formula  symmetry  system  method  remark  result
rhombohedral Zr2Ti3N5  No. 166  V_Ti⁰ defect (site 1 of 2), periodic cell with 40 atoms  r2SCAN  -  DOS within ~0.4 eV of EF 0.349 states/eV per atom
rhombohedral ScAl  No. 166  Cd_Al defect, +4.5% (111) epitaxial strain, dopant fraction 1/16  LDA  -  DOS within ~0.4 eV of EF 0.616 states/eV per atom
tetragonal Cu3PTe4  No. 121  Zn_Cu defect (site 1 of 2), 1 out of 12  r2SCAN  -  DOS within ~0.4 eV of EF 0.277 states/eV per atom
monoclinic W4NbMoC6  No. 8  -  PBE  -  DOS within ~0.4 eV of EF 0.291 states/eV per atom
orthorhombic GePb2SiC3Sn  No. 25  -  r2SCAN  -  DOS within ~0.4 eV of EF 0.052 states/eV per atom; mixing enthalpy with respect to Pmm2 GeSi3C3Sn and Pmm2 GePb3C3Sn 64.46 meV per atom
hexagonal NbMoSe2Te2  No. 187  V_Mo⁰ defect, periodic cell with 24 atoms  rev-vdW-DF2  -  DOS within ~0.4 eV of EF 0.672 states/eV per atom
PdNiSi2  Pmn21  Ag substituting for Pd, 1 in 8  AM05  -  DOS within ~0.4 eV of EF 0.311 states/eV per atom
tetragonal HfTaNb2C4  No. 123  Ti_Ta defect, 1 out of 4  PBEsol  doubtful  DOS within ~0.4 eV of EF 0.310 states/eV per atom